Calculated properties

hexagonal intermetallic ReCo₃ (P6₃/mmc, hexagonal)
functional: MS1
spin polarisation near the Fermi level: 56.46 %
maximum atom-resolved spin moment: 0.912 μ_B

UFe4Si4 (I4/m)
functional: DFT-PBEsol
remark: not the ground state
spin polarisation near the Fermi level: 45.99 %

monoclinic vanadium tin titanium sulfide (VSnTiS₆) (Cm, monoclinic)
functional: rev-vdW-DF2
spin polarisation near the Fermi level: 36.50 %
maximum atom-resolved spin moment: 0.643 μ_B

hexagonal Fe6 Ge4 Si2 Ti1 (P6/mmm, hexagonal), uniaxially strained by +3% along [11̄00]
functional: hybrid DFT (HSE06)
spin polarisation near the Fermi level: 4.86 %